r2SCAN+U predicts that monoclinic tungsten dioxide has a mean Bader effective charge QB of W of 2.47 e and a mean Bader effective charge QB of O of -1.24 e.
r²SCAN gives PtCuSb4 (space group P2_1/c) a mean Bader effective charge QB of Pt of -0.90 e, a mean Bader effective charge QB of Cu of -0.11 e and a mean Bader effective charge QB of Sb of 0.25 e.
r2SCAN+rVV10 predicts that TlAg2RuCl6 (space group R-3) has a mean Bader effective charge QB of Tl of 0.76 e, a mean Bader effective charge QB of Ag of 0.60 e, a mean Bader effective charge QB of Ru of 1.22 e and a mean Bader effective charge QB of Cl of -0.53 e.
r²SCAN gives Nb12MoAl3 (space group Pmmm) a mean Bader effective charge QB of Nb of 0.16 e, a mean Bader effective charge QB of Mo of -0.97 e and a mean Bader effective charge QB of Al of -0.30 e.
r²SCAN gives ZrTiSn (space group P4/nmm) a mean Bader effective charge QB of Zr of 1.23 e, a mean Bader effective charge QB of Ti of 0.75 e and a mean Bader effective charge QB of Sn of -1.97 e.
r²SCAN predicts that Ca2PdZn3 (space group R-3m) has a mean Bader effective charge QB of Ca of 1.31 e, a mean Bader effective charge QB of Pd of -1.16 e and a mean Bader effective charge QB of Zn of -0.49 e.
r²SCAN predicts that Ni3In (space group I4/mmm) has a mean Bader effective charge QB of Ni of -0.16 e and a mean Bader effective charge QB of In of 0.49 e.
r²SCAN predicts that Pd6PtAg5 (space group Immm) has a mean Bader effective charge QB of Pd of -0.08 e, a mean Bader effective charge QB of Pt of -0.27 e and a mean Bader effective charge QB of Ag of 0.15 e.
r²SCAN predicts that PdAgAuIn (space group F-43m) has a mean Bader effective charge QB of Pd of -0.35 e, a mean Bader effective charge QB of Ag of 0.11 e, a mean Bader effective charge QB of Au of -0.55 e and a mean Bader effective charge QB of In of 0.79 e.
r²SCAN predicts that Ca3Al2Sn3 (space group Pnma) has a mean Bader effective charge QB of Ca of 1.37 e, a mean Bader effective charge QB of Al of 0.85 e and a mean Bader effective charge QB of Sn of -1.93 e.
r²SCAN gives Y3RuIn3Ge2 (space group P-62m) a mean Bader effective charge QB of Y of 1.63 e, a mean Bader effective charge QB of Ru of -1.38 e, a mean Bader effective charge QB of In of -0.09 e and a mean Bader effective charge QB of Ge of -1.63 e.
r²SCAN predicts that Sr4LaAg5 (space group P4/mmm) has a mean Bader effective charge QB of Sr of 1.29 e, a mean Bader effective charge QB of La of 1.33 e and a mean Bader effective charge QB of Ag of -1.30 e.
r2SCAN+rVV10 gives VTe5 (space group Cmcm) a mean Bader effective charge QB of V of 1.17 e and a mean Bader effective charge QB of Te of -0.23 e.
r²SCAN gives CdAuO2 (space group P-1) a mean Bader effective charge QB of Cd of 1.28 e, a mean Bader effective charge QB of Au of 0.76 e and a mean Bader effective charge QB of O of -1.02 e.
r²SCAN gives La3ScGe2 (space group Immm) a mean Bader effective charge QB of La of 1.05 e, a mean Bader effective charge QB of Sc of 0.95 e and a mean Bader effective charge QB of Ge of -2.06 e.
r²SCAN predicts that LaIrPtP2 (space group P4/nmm) has a mean Bader effective charge QB of La of 1.64 e, a mean Bader effective charge QB of Ir of -0.62 e, a mean Bader effective charge QB of Pt of -0.52 e and a mean Bader effective charge QB of P of -0.25 e.
r²SCAN gives Mg2In8Ga (space group P4/mmm) a mean Bader effective charge QB of Mg of 1.43 e, a mean Bader effective charge QB of In of -0.33 e and a mean Bader effective charge QB of Ga of -0.21 e.
r2SCAN+rVV10 gives CsZnO (space group Immm) a mean Bader effective charge QB of Cs of 0.80 e, a mean Bader effective charge QB of Zn of 0.53 e and a mean Bader effective charge QB of O of -1.33 e.
r²SCAN predicts that CaNi4B4 (space group P4_2/n) has a mean Bader effective charge QB of Ca of 1.41 e, a mean Bader effective charge QB of Ni of -0.02 e and a mean Bader effective charge QB of B of -0.33 e.
r²SCAN gives MnRuPtZn (space group F-43m) a mean Bader effective charge QB of Mn of 0.90 e, a mean Bader effective charge QB of Ru of -0.33 e, a mean Bader effective charge QB of Pt of -1.05 e and a mean Bader effective charge QB of Zn of 0.47 e.
r²SCAN gives NbV6Mo12 (space group P-1) a mean Bader effective charge QB of Nb of 0.41 e, a mean Bader effective charge QB of V of 0.63 e and a mean Bader effective charge QB of Mo of -0.35 e.
r²SCAN predicts that Ba3MgPa2O9 (space group P-3m1) has a mean Bader effective charge QB of Ba of 1.59 e, a mean Bader effective charge QB of Mg of 1.76 e, a mean Bader effective charge QB of Pa of 2.86 e and a mean Bader effective charge QB of O of -1.36 e.
r²SCAN predicts that TiNbIrPt (space group Pmmm) has a mean Bader effective charge QB of Ti of 1.41 e, a mean Bader effective charge QB of Nb of 1.17 e, a mean Bader effective charge QB of Ir of -1.24 e and a mean Bader effective charge QB of Pt of -1.34 e.
r²SCAN gives CaRhSi2 (space group Cmcm) a mean Bader effective charge QB of Ca of 1.40 e, a mean Bader effective charge QB of Rh of -1.53 e and a mean Bader effective charge QB of Si of 0.07 e.